orthorhombic LuZn₂ (space group Imma, #74), (110) facet, 9.1 Å thin film / r²SCAN / work function 3.52 eV
Cr3Si-type Mo₃Si, Mo-site Hf, 16.7% Hf doping / LDA / N(E) within ~0.4 eV of E_F 0.457 states/eV per atom
Ti₄AgZn, (110) thin film, ~8 Å thick / HSEsol / N(E) within ~0.2 eV of E_F 0.828 states/eV per atom
rhombohedral Li₄CuBr₅ (space group R3m, #160), Br-site Cl (site 3 of 5), 1 of 15 replaced / r²SCAN / computed largest spacing between adjacent energy levels near the Fermi level 2.030 eV / computed highest occupied to lowest unoccupied eigenvalue gap 2.030 eV
tetragonal Cs₂NiBr₅ (space group I4mm, #107), (100) facet, 11.3 Å thin film / r2SCAN+rVV10 / electron affinity 5.74 eV
monoclinic LaAuS₂ (space group Pc, #7), S-site Te (next to 2 Au), 1 of 16 replaced / GGA-PBEsol / substitution energy E_sub 0.87 eV
cubic InNiSb (space group F4̄3m, #216) / r²SCAN / a-axis length 6.218 angstrom
monoclinic SnGe₃SSe₃ (space group Pm, #6) / AM05 / formation enthalpy -0.30 eV per atom
CrIr3 (space group Pm-3m), (111) surface, 6.5 Å film / mBEEF / N(E) within ~0.2 eV of E_F 1.076 states/eV per atom / maximum site-projected spin moment 2.996 μB
orthorhombic Pt₃Ni (space group Pmmm, #47), (110) facet, 6.6 Å thin film / r²SCAN / surface formation energy 1.70 J/m²
Zr₆Ga₂Al, (101̄0) thin film, ~13 Å thick, indexed on the ordered crystal's axes, outermost Ga replaced by Si / LDA / work function 3.84 eV
hexagonal Sr₃RhIn₃Sn₂ (space group P6̄2m, #189), (101̄0) facet, 20.0 Å thin film / r²SCAN / work function 3.10 eV
scheelite-type BaMoO₄, (001) facet, 9.5 Å thin film / r2SCAN+rVV10 / surface formation energy 0.56 J/m²
wilkmanite (Ni3Se4) (space group C2/m), (001) surface, 15.8 Å film / GGA-PBEsol / surface formation energy 1.04 J/m²
monoclinic Ba₂CuP₂O₈ (space group C2/m, #12), (001) facet, 6.6 Å thin film / r²SCAN (remark: not the ground state) / IP 5.44 eV
NbRh3 (space group Pm-3m), (111) surface, 11.1 Å film / LDA (remark: doubtful: it includes the strain energy of another functional's geometry) / surface formation energy 2.81 J/m²
cubic TaRuFeAl (space group F4̄3m, #216), (110) facet, 4.2 Å thin film / HSE / maximum site-projected spin moment 2.670 μB
orthorhombic Sc₃RhGaAl₂Sn₂ (space group Amm2, #38) / GGA-PBEsol / N(E) within ~0.2 eV of E_F 0.328 states/eV per atom / Voigt–Reuss–Hill shear modulus 58.69 GPa / E_Hill 145.7 GPa / isotropic Poisson ratio (VRH) 0.241 / polycrystalline P-wave velocity 5.439 km s⁻¹ / speed of sound (shear waves, polycrystal) 3.176 km s⁻¹
tetragonal BaAg₂CuF₈ (space group I4̄, #82) / r2SCAN+rVV10 / N(E) within ~0.4 eV of E_F 0.237 states/eV per atom / electron spin polarization in an energy window around E_F 8.79 % / maximum site-projected spin moment 0.737 μB
tetragonal CaMg₅Sc₄ (space group P4/mmm, #123), Sc-site Lu (next to 8 Mg and 6 Sc), 1 of 16 replaced / r2SCAN+SOC / N(E) within ~0.4 eV of E_F 0.946 states/eV per atom
VW8 (space group I4/mmm), (110) surface, 6.6 Å film / GGA-PBEsol / N(E) within ~0.2 eV of E_F 0.905 states/eV per atom
tetragonal La₈Zn (space group I4/mmm, #139), (110) facet, 15.1 Å thin film / r2SCAN+SOC (remark: doubtful: it includes the strain energy of another functional's geometry) / surface formation energy 0.69 J/m²
1T-VSe₂, vanadium-site Sn, 1 of 9 replaced / PBEsol+DMFT (remark: not the ground state) / largest long-lived d-shell local moment in the paramagnetic state 0.585 μB / highest instantaneous on-site magnetic moment of the d electrons 1.964 μB
hexagonal Ni₃In (space group P6₃/mmc, #194), In-site Nb, 1 of 6 replaced / r²SCAN (remark: doubtful) / M_tot per cell 1.541 μB